Simulation summary

With transition-state theory on HSE06-D3(BJ)//r²SCAN+rVV10, we obtain for the reaction O-H* + Hf(NEtMe)4 → O-Hf(NEtMe)3* + HNEtMe (Hf(NEtMe)4 = tetrakis(ethylmethylamido)hafnium) at a full inhibitor layer of (dimethylamino)trimethylsilane (bound by SiMe3(NMe2) + H* → SiC3H9* + C2H7N; 2.8 per nm²), less one molecule per cell, on amorphous SiO2 with 4.1 OH per nm² (1.45 nm² cell, gas at 10 Pa) (remark: not checked against measurements; from a constrained structure, not a true saddle; one patch of a glass that a learned potential made; the slab has a lower form; with estimated vibrations) a log10 of the net rate per site in s⁻¹, ignoring competing reactions (150 °C) of -3.5, a log10 of the net rate per site in s⁻¹, ignoring competing reactions (250 °C) of -4.4 and a log10 of the net rate per site in s⁻¹, ignoring competing reactions (350 °C) of -4.9.
Calculations on the reaction RuCp2 → C10H9Ru* + H* (by C-H scission; RuCp2 = bis(cyclopentadienyl)ruthenium) at a full inhibitor layer of butanal (bound by butanal → C4H7O* + ½ H2; 3.8 per nm²) on bare ruthenium(0001) (1.57 nm² surface unit cell, gas-phase pressure of 10 Pa) with transition-state theory on rev-vdW-DF2//r²SCAN+rVV10 (remark: not checked against measurements; assumes that the H is carried off; the inhibitors move aside, over an unknown barrier; with estimated vibrations) yield a log10 of the net rate per site in s⁻¹, ignoring competing reactions (150 °C) of -14.2, a log10 of the net rate per site in s⁻¹, ignoring competing reactions (250 °C) of -11.5 and a log10 of the net rate per site in s⁻¹, ignoring competing reactions (350 °C) of -9.7.
Calculations on the reaction [C6H5O]* + MoO2Cl2 → Cl* + [C6H5O]MoO2Cl at a full inhibitor layer of phenol (bound by phenol + OH* → C6H5O* + H2O; 3.6 per nm²), less one molecule per cell, on amorphous Al$_2$O$_3$ with 7.2 OH per 100 Å² of surface (1.11 nm² surface unit cell, gas-phase pressure of 10 Pa) with transition-state theory on rev-vdW-DF2//r²SCAN+rVV10 (remark: not checked against measurements; from a constrained structure, not a true saddle; one patch of a glass that a learned potential made; the slab has a lower form; the top may be a constrained point on the way into the layer; with estimated vibrations) yield a log10 of the net rate per site in s⁻¹, ignoring competing reactions (250 °C) of -1.8, a log10 of the net rate per site in s⁻¹, ignoring competing reactions (400 °C) of -1.6 and a log10 of the net rate per site in s⁻¹, ignoring competing reactions (550 °C) of -1.5.
Calculations on the reaction Hf(NMe2)4 → C8H23HfN4* + H* (by C-H scission; Hf(NMe2)4 = tetrakis(dimethylamido)hafnium) at a full inhibitor layer of ethanol (bound by EtOH → C2H5O* + ½ H2; 4.7 per nm²), less one molecule per cell, on bare copper(111) (1.48 nm² surface unit cell, gas-phase pressure of 10 Pa) with transition-state theory on rev-vdW-DF2//r²SCAN+rVV10 (remark: not checked against measurements; assumes that the H is carried off; from a constrained structure, not a true saddle; the inhibitors move aside, over an unknown barrier; with estimated vibrations) yield a log10 of the net rate per site in s⁻¹, ignoring competing reactions (150 °C) of -13.0, a log10 of the net rate per site in s⁻¹, ignoring competing reactions (250 °C) of -11.5 and a log10 of the net rate per site in s⁻¹, ignoring competing reactions (350 °C) of -10.5.
Calculations on the reaction O-H* + Zr(NMe2)4 → O-Zr(NMe2)3* + HNMe2 (Zr(NMe2)4 = tetrakis(dimethylamido)zirconium) on hydroxylated monoclinic ZrO$_2$($\bar{1}$11) facet bearing 4.5 bridging OH groups per square nanometer (1.33 nm² surface unit cell, gas-phase pressure of 10 Pa) with transition-state theory on r²SCAN+rVV10 (remark: this method missed its lab check on sticking probabilities; a lower path may exist; includes a rearrangement of the surface) yield a log10 of the net rate per site in s⁻¹, ignoring competing reactions (150 °C) of 4.2, a log10 of the net rate per site in s⁻¹, ignoring competing reactions (250 °C) of 4.1, a log10 of the net rate per site in s⁻¹, ignoring competing reactions (350 °C) of 4.1 and a log10 of the net rate per site in s⁻¹, ignoring competing reactions (450 °C) of 4.1.
Calculations on the reaction Mo(NtBu)2(NMe2)2 → Mo(NtBu)2(NMe2)* + NMe2* (Mo(NtBu)2(NMe2)2 = bis(tert-butylimido)bis(dimethylamido)molybdenum) at a full inhibitor layer of ethanol (bound by EtOH → C2H5O* + ½ H2; 5.9 per nm²), less one molecule per cell, on bare molybdenum(110) (1.54 nm² surface unit cell, gas-phase pressure of 10 Pa) with transition-state theory on r²SCAN+rVV10 (remark: not checked against measurements; a lower path may exist; a product has no bond to the surface, and might desorb; from a constrained structure, not a true saddle; the inhibitors move aside, over an unknown barrier; the product can fall back, so it assumes a further step that takes 1 s; the reference layer relaxed to a lower form; with estimated vibrations) yield a log10 of the net rate per site in s⁻¹, ignoring competing reactions (150 °C) of -24.0, a log10 of the net rate per site in s⁻¹, ignoring competing reactions (250 °C) of -20.9 and a log10 of the net rate per site in s⁻¹, ignoring competing reactions (350 °C) of -19.7.
With transition-state theory on ωB97M-V//r²SCAN+rVV10, we obtain for the reaction hexyne → C6H10* (in which the surface's Si-N bond parts; hexyne = 3-hexyne) on amorphous Si3N4 with 4.3 NH2 and 4.3 NH per nm² (1.16 nm² cell, gas at 10 Pa) (remark: r2SCAN+rVV10 missed its lab check on sticking probabilities; its edge-sharing tetrahedra may be unusually reactive; one patch of a glass that a learned potential made; the adsorbed and transition states count from slightly different forms of the surface; the reference surface relaxed to a lower form; the slab has a lower form; the surface rearranged as it relaxed; with estimated vibrations) a log10 of the net rate per site in s⁻¹, ignoring competing reactions (150 °C) of -18.3, a log10 of the net rate per site in s⁻¹, ignoring competing reactions (250 °C) of -15.0, a log10 of the net rate per site in s⁻¹, ignoring competing reactions (350 °C) of -12.8 and a log10 of the net rate per site in s⁻¹, ignoring competing reactions (450 °C) of -11.2.
Calculations on the reaction C5H13O2Si* + H2 → C5H14O2Si + H* at a full inhibitor layer of trimethoxy(propyl)silane (bound by Si(nPr)(OMe)3 → SiC5H13O2* + CH2O* + ½ H2; 2.0 per nm²) on bare tungsten(110) (1.48 nm² surface unit cell, gas-phase pressure of 10 Pa) with transition-state theory on optB88-vdW//r²SCAN+rVV10 (remark: r2SCAN+rVV10 missed its lab check on layers' densities and losses; a higher saddle may lie on the way; the loss may only thin the layer; the reference surface relaxed to a lower form) yield a log10 of the net rate per site in s⁻¹, ignoring competing reactions (150 °C) of -5.9, a log10 of the net rate per site in s⁻¹, ignoring competing reactions (250 °C) of -2.5, a log10 of the net rate per site in s⁻¹, ignoring competing reactions (350 °C) of -0.5 and a log10 of the net rate per site in s⁻¹, ignoring competing reactions (450 °C) of 0.8.
Calculations on the reaction MoCl5 → MoCl4* + Cl* on bare noncrystalline HfO$_2$ (1.19 nm² surface unit cell, gas-phase pressure of 10 Pa) with transition-state theory on optB88-vdW//r²SCAN+rVV10 (remark: r2SCAN+rVV10 missed its lab check on sticking probabilities; an upper limit; no saddle was found; one patch of a glass that a learned potential made) yield a log10 of the net rate per site in s⁻¹, ignoring competing reactions (150 °C) of 4.2, a log10 of the net rate per site in s⁻¹, ignoring competing reactions (250 °C) of 4.1, a log10 of the net rate per site in s⁻¹, ignoring competing reactions (350 °C) of 4.1 and a log10 of the net rate per site in s⁻¹, ignoring competing reactions (450 °C) of 4.1.
With transition-state theory on r²SCAN+rVV10, we obtain for the reaction [C6H6N]* + Hf(NMe2)4 → NMe2* + [C6H6N]Hf(NMe2)3 (Hf(NMe2)4 = tetrakis(dimethylamido)hafnium) at a full inhibitor layer of aniline (bound by aniline + OH* → C6H6N* + H2O; 2.7 per nm²) on amorphous MoO$_3$, OH coverage 4.1 nm⁻² (native MoOx model) (1.46 nm² surface unit cell, gas-phase pressure of 10 Pa) (remark: not checked against measurements; a structure isn't fully relaxed; an inhibitor lifts off the surface, over an unknown barrier; from a constrained structure, not a true saddle; its electronic state is in doubt; one patch of a glass that a learned potential made; with estimated vibrations) a log10 of the net rate per site in s⁻¹, ignoring competing reactions (150 °C) of -6.3, a log10 of the net rate per site in s⁻¹, ignoring competing reactions (250 °C) of -1.5 and a log10 of the net rate per site in s⁻¹, ignoring competing reactions (350 °C) of 0.0.
With transition-state theory on optB88-vdW//r²SCAN+rVV10, we obtain for the reaction BuSH → SBu* + H* (by S-H scission, opening one of the surface's Si-Si bonds; BuSH = butanethiol) on (NH$_2$ + H)/Si(100)-(2×1) (1 NH$_2$ and 1 H per dimer, all NH$_2$ on the same side of the row) (1.18 nm² surface unit cell, gas-phase pressure of 10 Pa) (remark: r2SCAN+rVV10 missed its lab check on sticking probabilities; with estimated vibrations) a log10 of the net rate per site in s⁻¹, ignoring competing reactions (150 °C) of -14.3, a log10 of the net rate per site in s⁻¹, ignoring competing reactions (250 °C) of -12.0, a log10 of the net rate per site in s⁻¹, ignoring competing reactions (350 °C) of -10.4 and a log10 of the net rate per site in s⁻¹, ignoring competing reactions (450 °C) of -9.7.
With transition-state theory on rev-vdW-DF2//r²SCAN+rVV10, we obtain for the reaction Mo(MeCp)(CO)2(NO) → Mo(MeCp)(CO)(NO)* + CO (Mo(MeCp)(CO)2(NO) = dicarbonyl(methylcyclopentadienyl)(nitrosyl)molybdenum) on amorphous TiO$_2$ with 4.1 OH per 100 Å² of surface (1.46 nm² surface unit cell, gas-phase pressure of 10 Pa) (remark: this method missed its lab check on sticking probabilities; one patch of a glass that a learned potential made; with estimated vibrations) a log10 of the net rate per site in s⁻¹, ignoring competing reactions (150 °C) of -10.1, a log10 of the net rate per site in s⁻¹, ignoring competing reactions (250 °C) of -8.6, a log10 of the net rate per site in s⁻¹, ignoring competing reactions (350 °C) of -7.6 and a log10 of the net rate per site in s⁻¹, ignoring competing reactions (450 °C) of -6.8.